Compound & Space group & System & Theory & Remark & Result & experiment \\
\hline
NaBr & P63/mmc & started as P-62m & AM05 & - & incompressibility 18 GPa & NaBr (Fm-3m): bulk modulus = 20.4 GPa (shock wave) \\
cubic CdMn & Pm$\bar{3}$m, No. 221 & - & MACE-MPA-0 (machine-learned potential) & not the ground state; without LO-TO splitting & highest-frequency Γ mode without LO–TO splitting 171 cm^-1 & - \\